Computed values

Crystal & Symmetry & System & Functional & Remark & Result \\
\hline
Ta6O13(TeO3)2 & P63/m & O vacancy, site 12i at 0.06 0.63 0.56 & HSE06 & - & trap level E$_t$ − E$_v$ (2+/0) 2.56 eV; trap depth E$_c$ − E$_t$ (2+/0) 1.77 eV \\
Be$_2$GeSiP$_4$ & No. 82 & oxygen substituting for phosphorus & r2SCAN with HSE06 band edges & - & trap level E$_t$ − E$_v$ (+/0) 0.57 eV; trap depth E$_c$ − E$_t$ (+/0) 1.00 eV; trap level E$_t$ − E$_v$ (0/-) 1.15 eV; trap depth E$_c$ − E$_t$ (0/-) 0.43 eV \\
beta-SrCN$_2$ & No. 166 & sulfur substituting for nitrogen & HSE06 & - & trap level E$_t$ − E$_v$ (+/-) 2.74 eV; trap depth E$_c$ − E$_t$ (+/-) 1.65 eV \\
MgHgSn$_2$As$_4$ & No. 82 & lanthanum substituting for mercury & DD-RSH-CAM & further charges may be stable & trap level E$_t$ − E$_v$ (+/0) 0.51 eV; trap depth E$_c$ − E$_t$ (+/0) 0.00 eV \\